According to r2SCAN meta-GGA, ZrRh2Si2 (I4/mmm, #139) has an electric field gradient V_zz at Si of 0.13 ×10²¹ V/m² and a Si-site field-gradient asymmetry parameter of 0.00.